First-principles data

hybrid DFT (HSE06) gives the point defect Ta(Si) in beta-silicon nitride (P6_3/m) (charge state +1) (remark: its small supercell probably lowers the symmetry) a distance from Ta to N (the 3 nearest N) of 1.91 Å, a stretching force constant between Ta and N (the 3 nearest N) of 24.6 eV/Å², a distance from Ta to N (the 4th nearest N) of 1.92 Å and a stretching force constant between Ta and N (the 4th nearest N) of 22.8 eV/Å².